## NaH₂PO₄·2H₂O (space group P2₁2₁2₁, orthorhombic)
r2SCAN results
√⟨u_a²⟩ of Na at 298 K: 0.145 Å
rms vibrational amplitude of Na in the b direction at 298 K: 0.139 Å
√⟨u_c²⟩ of Na at 298 K: 0.135 Å
√⟨u_a²⟩ of H at 298 K: 0.198 Å
rms vibrational amplitude of H in the b direction at 298 K: 0.189 Å
√⟨u_c²⟩ of H at 298 K: 0.186 Å